Simulation summary

At the BLYP level, strontium stannate (Imma, no. 74) shows a calculated largest spacing between adjacent energy levels near the Fermi level of 1.351 eV and a calculated HOMO-LUMO gap of 1.351 eV. In experiments on SrSnO3 (Pnma), the band gap is 4.16 eV.
According to HSE06, BaSrZnP2 (Cmc21, no. 36) has a calculated direct band gap of 1.480 eV.
According to HSE06, the (11-20) Ti4AlGeN2 surface (P-6m2, no. 187) (film 6.0 angstroms in thickness) (remark: doubtful: it includes the strain energy of another functional's geometry) has a surface energy σ of 2.15 J/m^2.
According to PBEsol, the (0001) Fe9PtPd2 surface (P-3m1, no. 164) (film 19.1 angstroms in thickness) has a surface energy σ of 2.21 J/m^2.